When Pd2Al3 (space group P63/mmc) is calculated with rev-vdW-DF2, the average volume per atom is 17.3 A^3/atom. When tetragonal ScPd₂Ni (space group P4/mmm) (FM state) is calculated with BEEF-vdW, the magnetic moment is 0.04 μB/atom. When monoclinic CaSiP₂O₈ (space group C2/c) is calculated with PET-OMat-S (machine-learned potential), the average volume per atom is 11.5 A^3/atom. When MgSc2Se2Te2 (space group C2) is calculated with PET-MAD-S 1.6 (machine-learned potential), the average volume per atom is 33.2 A^3/atom. We ran MACE-MPA-0 (machine-learned potential) on monoclinic NbCo₄Mo (space group C2/m) (remark: without LO-TO splitting) and found that its ω_max(Γ) is 213 cm-1. We ran r²SCAN on W3Co2Al3 (space group P-62m) (+2.4% biaxial strain in the (11-20) plane) and found that its average DOS within approximately ±0.2 eV of the Fermi level is 0.639 states/eV per atom, its energy relative to the unstrained structure is 15.71 meV atom⁻¹ and its avg. in-plane stress (+ = tension) is 7.476 GPa. When trigonal CdTiSeO₆ (space group P3̄1c) (constrained to the CdTiTeO₆ lattice) is calculated with OFR2, the calculated bandgap energy is 1.47 eV. We ran GGA-PBEsol on Na5InF8 (space group R-3m) (started as R-3m) and found that its median optical excitation energy is 12.73 eV. We ran r²SCAN on trigonal Ba₂CaTe₃ (space group P3̄m1) and found that its compression modulus is 33 GPa. We ran r2SCAN+SOC on trigonal SrRuTeO₆ (space group P312) (under biaxial strain of -2.25% in the (0001) plane) and found that its magnetic moment is 0.22 μB/atom. When cubic HfCu₄Zn (space group F4̄3m) is calculated with r²SCAN, the a is 6.845 Å, the volumetric mass density is 10.32 g/cm^3, the average nearest-neighbor distance is 2.554 Å, the shortest Hf–X distance (X in the first shell) is 2.838 Å and the longest Hf–neighbour distance in the first coordination sphere is 2.964 Å. Measurements on unstrained NbSe2 (2H, P63/mmc) find a density of 6.3 g/cm³. Measurements on unstrained NbSe2 (4H, P63/mmc) find a = 3.44, c = 25.24 Å (phase reported at Nb excess x 0.05-0.17). We ran r2SCAN+D3(BJ) on NbSe2 (space group P63/mmc) (-1% biaxial strain in the (0001) plane) and found that its a is 3.435 Å, its unit cell dimension c is 25.06 Å, its volumetric mass density is 6.508 g/cm^3, its average nearest-neighbor distance is 2.590 Å, its shortest Se–X distance (X in the first shell) is 2.589 Å and its longest Se–neighbour distance in the first coordination sphere is 2.590 Å. We ran GGA-PBEsol on orthorhombic Ni₅Au₃ (space group Cmmm) and found that its magnetic moment is 0.27 μB/atom. When tetragonal Mo₂RhCo (space group P4/mmm) is calculated with GGA-PBEsol, the formation enthalpy is -0.09 eV/atom. We ran PET-OMat-S (machine-learned potential) on Sn2Cd4Se3Te3 (space group Cm) and found that its formation enthalpy is -0.38 eV/atom. When trigonal HfZrNi₂Au₂Al₂ (space group P3m1) is calculated with PET-OMat-S (machine-learned potential), the average volume per atom is 16.6 A^3/atom.